First-principles data

compound & space group & functional & mixing energy relative to Rb$_{4}$SiO$_{4}$ and Rb$_{4}$GeO$_{4}$ in the P-1 structure [meV/atom] \\
\hline
ordered Rb$_{4}$Si$_{0.5}$Ge$_{0.5}$O$_{4}$ & P1, #1 & GGA-PBEsol & 0.796 \\